{"compound": "a-InGaZnO4 (cooling rate 3 K/ps)", "system": "O atom (bonded to 2 In and 1 Zn; 3.86 Å from the defect) at an O vacancy holding one H (charge -1; as H on metal; the missing O was bonded to 2 Ga and 1 Zn; nearest metals Ga at 1.6 Å, Zn at 1.7 Å, Ga at 2.1 Å, Ga at 3.1 Å and Zn at 3.5 Å)", "method": "r²SCAN", "remark": "such values missed their lab check; a learned potential made the glass; it may ionize in a larger cell; metals trap two of the electrons, and in HSE06 such forms are almost never as stable as charge +1", "¹⁷O C_Q [MHz]": 5.52, "asymmetry ηQ of the quadrupole coupling tensor": 0.24}
{"compound": "amorphous indium gallium zinc oxide with an atomic ratio of In:Ga:Zn = 2:1:1", "system": "O atom (bonded to 3 In and 1 Zn at 1.93 to 2.49 Å), non-defective cell, melt-quench realization 2", "method": "r2SCAN with semicore states", "remark": "such values missed their lab check; a learned potential made the glass", "¹⁷O C_Q [MHz]": 1.74}
{"compound": "In-Zn-O in the amorphous phase (In:Zn at. ratio 1:1)", "system": "O atom (bonded to 1 In and 3 Zn at 1.95 to 2.11 Å), non-defective cell, melt-quench realization 4", "method": "LAK on r2SCAN geometries", "remark": "such values missed their lab check; a learned potential made the glass", "¹⁷O C_Q [MHz]": -2.41}
{"compound": "amorphous In-Ga-Zn oxide (In:Ga:Zn = 4:1:1)", "system": "O atom (bonded to 3 In; 3.60 Å from the defect) at an O vacancy (charge +2; the missing O was bonded to 3 In and 1 Zn; nearest metals In at 2.3 Å, In at 2.4 Å, In at 2.4 Å, Zn at 2.7 Å and Ga at 3.6 Å)", "method": "r²SCAN", "remark": "such values missed their lab check; a learned potential made the glass; includes a lasting rearrangement of the glass", "¹⁷O C_Q [MHz]": 5.31, "asymmetry ηQ of the quadrupole coupling tensor": 0.74}
{"compound": "In-Zn-O in the amorphous phase (In:Zn at. ratio 1:2)", "system": "O atom (bonded to 2 In and 2 Zn; 3.16 Å from the defect) at an O vacancy holding one H (charge +1; as H on metal; the missing O was bonded to 4 In; nearest metals In at 1.9 Å, In at 2.2 Å, In at 2.5 Å, Zn at 2.9 Å and In at 2.9 Å)", "method": "r²SCAN", "remark": "such values missed their lab check; a learned potential made the glass", "¹⁷O C_Q [MHz]": 2.72, "asymmetry ηQ of the quadrupole coupling tensor": 0.50}
{"compound": "amorphous indium gallium zinc oxide with an atomic ratio of In:Ga:Zn = 5:1:3", "system": "O atom (bonded to 2 In and 2 Zn; 2.97 Å from the defect) at an O vacancy (charge +2; the missing O was bonded to 3 In; nearest metals In at 2.3 Å, In at 2.6 Å, In at 2.6 Å, Zn at 2.9 Å and In at 2.9 Å)", "method": "r²SCAN", "remark": "such values missed their lab check; a learned potential made the glass; the sign means little, as η is near 1", "¹⁷O C_Q [MHz]": -1.72, "asymmetry ηQ of the quadrupole coupling tensor": 0.97}
{"compound": "amorphous indium gallium zinc oxide with an atomic ratio of In:Ga:Zn = 1:1:2", "system": "O atom (bonded to 1 Ga and 3 Zn at 1.89 to 2.07 Å), non-defective cell, melt-quench realization 1", "method": "r²SCAN", "remark": "such values missed their lab check; a learned potential made the glass", "¹⁷O C_Q [MHz]": -3.09, "asymmetry ηQ of the quadrupole coupling tensor": 0.42}
{"compound": "Ga-Zn-O in the amorphous phase (Ga:Zn at. ratio 5:1)", "system": "O atom (bonded to 2 Ga and 1 Zn; 3.01 Å from the defect) at an O vacancy (charge 0; the missing O was bonded to 3 Ga; nearest metals Ga at 1.4 Å, Ga at 1.5 Å, Ga at 2.1 Å, Ga at 3.2 Å and Ga at 3.3 Å)", "method": "HSE06 on r2SCAN geometries", "remark": "such values missed their lab check; a learned potential made the glass", "¹⁷O C_Q [MHz]": 5.56}
{"compound": "amorphous indium gallium zinc oxide with an atomic ratio of In:Ga:Zn = 1:3:2", "system": "O atom (bonded to 2 Ga and 1 Zn; 3.66 Å from the defect) at an O vacancy (charge +2; the missing O was bonded to 1 Ga and 2 Zn; nearest metals Zn at 2.4 Å, Zn at 2.6 Å, Ga at 2.8 Å, Ga at 3.4 Å and Ga at 3.4 Å)", "method": "HSE06 on r2SCAN geometries", "remark": "such values missed their lab check; a learned potential made the glass", "¹⁷O C_Q [MHz]": 6.13}
{"compound": "amorphous indium gallium zinc oxide with an atomic ratio of In:Ga:Zn = 1:1:4", "system": "O atom (bonded to 2 In, 1 Ga and 1 Zn at 1.83 to 2.55 Å), non-defective cell, melt-quench realization 3", "method": "r2SCAN with semicore states", "remark": "such values missed their lab check; a learned potential made the glass", "¹⁷O C_Q [MHz]": 3.20}
{"compound": "amorphous indium gallium zinc oxide with an atomic ratio of In:Ga:Zn = 10:1:1", "system": "O atom (bonded to 4 In; 2.81 Å from the defect) at an O vacancy holding one H (charge -1; as H on metal; the missing O was bonded to 3 In; nearest metals In at 2.1 Å, In at 2.2 Å, In at 2.4 Å, Ga at 2.9 Å and In at 3.5 Å)", "method": "r²SCAN", "remark": "such values missed their lab check; a learned potential made the glass; it may ionize in a larger cell; metals trap two of the electrons, and in HSE06 such forms are almost never as stable as charge +1; includes a lasting rearrangement of the glass", "¹⁷O C_Q [MHz]": -2.10, "asymmetry ηQ of the quadrupole coupling tensor": 0.61}
{"compound": "amorphous indium gallium zinc oxide with an atomic ratio of In:Ga:Zn = 1:2:1", "system": "O atom (bonded to 3 In and 1 Ga at 2.06 to 2.37 Å), non-defective cell, melt-quench realization 4", "method": "LAK on r2SCAN geometries", "remark": "such values missed their lab check; a learned potential made the glass", "¹⁷O C_Q [MHz]": -2.83}
{"compound": "Ga2O3 in the amorphous phase", "system": "O atom (bonded to 3 Ga at 1.80 to 2.02 Å), non-defective cell, melt-quench realization 1", "method": "r2SCAN with semicore states", "remark": "such values missed their lab check; a learned potential made the glass; the sign means little, as η is near 1", "¹⁷O C_Q [MHz]": 5.31}
{"compound": "In-Zn-O in the amorphous phase (In:Zn at. ratio 1:3)", "system": "O atom (bonded to 1 In and 3 Zn; 3.42 Å from the defect) at an O vacancy (charge 0; the missing O was bonded to 1 In and 3 Zn; nearest metals Zn at 1.8 Å, Zn at 1.8 Å, Zn at 1.8 Å, In at 2.2 Å and Zn at 3.1 Å)", "method": "r²SCAN", "remark": "such values missed their lab check; a learned potential made the glass; includes a lasting rearrangement of the glass", "¹⁷O C_Q [MHz]": 3.73, "asymmetry ηQ of the quadrupole coupling tensor": 0.20}
{"compound": "In-Ga-O in the amorphous phase (In:Ga at. ratio 1:2)", "system": "O atom (bonded to 3 Ga at 1.88 to 1.96 Å), non-defective cell, melt-quench realization 1", "method": "r2SCAN with semicore states", "remark": "such values missed their lab check; a learned potential made the glass", "¹⁷O C_Q [MHz]": 6.14}
{"compound": "In2O3 in the amorphous phase", "system": "O atom (bonded to 4 In at 2.10 to 2.22 Å), non-defective cell, melt-quench realization 3", "method": "r²SCAN", "remark": "such values missed their lab check; a learned potential made the glass", "¹⁷O C_Q [MHz]": 1.93, "asymmetry ηQ of the quadrupole coupling tensor": 0.13}